Q: What does evGW0@r2SCAN give for K2NaH2F (Cm) (+2.4% biaxial strain in the (001) plane)?
A: The calculated lowest direct bandgap is 6.643 eV.

Q: What does MACE-MPA-0+D3(BJ) (machine-learned potential) give for HfZrTi2S8 (P3m1)?
A: The formation energy from the elements is -1.50 eV per atom.

Q: What does r2SCAN+rVV10 give for monoclinic CuNiGe3O8 (Cm) (-0.75% biaxial strain in the (100) plane)?
A: The net magnetization is 0.23 μB/atom.

Task: estimate the GGA-PBEsol result for monoclinic ordered Cs0.4Na0.6H (C2/m).
Answer: calculated E_gap 2.69 eV